DFT results

1. CaRh3Sn2 (P6/mmm): DFT-r2SCAN hyperbolic window width 0.00 eV, absorptive part ε2 of the interband dielectric function averaged from 800 to 2500 nm 22
2. NPtSbSr2 (P4/mmm): r²SCAN+rVV10 hyperbolic window width 2.23 eV, absorptive part ε2 of the interband dielectric function averaged from 800 to 2500 nm 4.6